Calculated properties

monoclinic MgAgInAl in Cm / PBEsol / mean distance between the aluminum site and the 10 closest atoms: 2.903 Å
TaAlSeCl4 in C2 / r²SCAN / mean distance between the aluminum site and the 10 closest atoms: 3.424 Å